DFT results

- Cd2 Pb3 S3 Se2 in Imm2, keeping the Cd2Hg3S3Se2 lattice: GW (G0W0 from r2SCAN) calculated band gap 0.89 eV
- Ac1 La1 Se1 Te3 Tl2 in C2/m: HSE06 calculated band gap 1.82 eV
- ordered MgSn0.5Si0.5N2 in I-4, (001) in-plane biaxial strain of -4.5%: HSE06 calculated band gap 3.61 eV
- O6 Pd1 Ta2 in P-421m: HSE06 calculated band gap 1.67 eV
- B2 Fe2 Pt1 in P4/mbm, keeping the Fe2NiB2 lattice: PBEsol calculated band gap 0.00 eV
- ordered W0.5Mo0.5Se0.25Te1.75 in Cm, (100) in-plane biaxial strain of -1%: r2SCAN+rVV10 calculated band gap 0.89 eV
- ordered SnCd0.5Hg0.5Te2 in P2/m: HSE06 calculated band gap 0.00 eV
- Se2 Sn1 in Pbca: BLYP calculated band gap 0.00 eV; vs experiment: Se2 Sn1 (phase not stated): band gap = 1.0 eV (single crystal, indirect, forbidden transitions, optical absorption)
- KCoF3 in P4/mmm, -0.75% uniaxial strain along [001]: LDA calculated band gap 0.00 eV
- Br1 Li1 O2 in P42/ncm: DD-RSH-CAM calculated band gap 4.99 eV
- Mn3 N1 Sn1 in Cmcm: LDA calculated band gap 0.00 eV
- cubic antiperovskite Ca3SnO, biaxially strained by +1.5% in the (110) plane, cell otherwise fixed: GW (G0W0 from r2SCAN) calculated band gap 0.80 eV
- Ag1 B1 C4 N4 in P-43m, biaxially strained by +1.6% in the (001) plane, cell otherwise fixed: HSE06 calculated band gap 6.15 eV
- Ga1 Ru4 Sc2 Tl1 in P4/mmm: PBEsol calculated band gap 0.00 eV
- Ge1 Ti1 Zr1 in P-62m, P = 10 GPa: r2SCAN calculated band gap 0.00 eV
- Ce1 In1 Rh1 in P-62m, (0001) in-plane biaxial strain of -0.75%: SOGGA11 calculated band gap 0.00 eV
- Al2 C3 W5 in R-3m, P = 10 GPa: PBEsol calculated band gap 0.00 eV
- Se2 Sr1 in C2/c: HSE06 (remark: doubtful: differences from other cells or methods may come from unequal k-meshes, smearings or other settings) calculated band gap 1.21 eV
- ordered Mg0.5Zn0.5O in C2/m, (001) in-plane biaxial strain of +1.5%: HSE06 calculated band gap 3.74 eV; vs experiment: Mg0.5Zn0.5O (alloy): band gap = 4.5 eV (film, metastable solid solution)
- Al1 Cd2 N1 S2 in Cmc21, keeping the Zn2AlNS2 lattice: GW (G0W0 from r2SCAN) calculated band gap 3.34 eV
- Co1 Ni1 Pt2 in Pmm2: WC calculated band gap 0.00 eV
- Ag1 In2 Na1 Se4 in Aem2: r2SCANh calculated band gap 1.06 eV
- ordered WSe1.25Te0.75 in Cm, uniaxially strained by +1.2% along [010]: LDA calculated band gap 0.83 eV
- Ir8Te5S7 in P1: PBE0-1/3 calculated band gap 1.68 eV